First-principles data

Crystal & Space group & Case & Theory & Result \\
\hline
zinc-blende cobalt monoxide & - & - & r2SCAN+U & computed band-gap energy 1.47 eV \\
LiSr$_{2}$SiH & #194 & - & HSEsol & magnetic moment 0.00 μ_B/atom \\
CuReO4 & Fd-3m & - & DFT-r2SCAN & elastic shear modulus 15 GPa \\
Sr$_{3}$V$_{2}$O$_{7}$(O$_{2}$) & #8 & - & DFT-HSE06 & computed band-gap energy 4.29 eV \\
HfOs & Pm-3m & (210) surface & DFT-r2SCAN & work function φ 3.99 eV \\
CaMg$_{4}$Te$_{5}$ & #166 & - & evGW0 from r2SCAN & minimum vertical QP gap in eigenvalue-only self-consistent GW with fixed W (evGW0) 2.78 eV \\
HfRu$_{2}$Ta$_{3}$O$_{12}$ & #35 & - & DFT-r2SCAN & volume per atom 11.6 Å³ per atom \\
ScHf$_{3}$N & #31 & - & DFT-r2SCAN & density 10.57 g/cm^3; energy relative to competing phases 73 meV per atom; cohesive energy E$_{c}$ 6.39 eV per atom; density of states at the Fermi energy 0.68 per eV per atom \\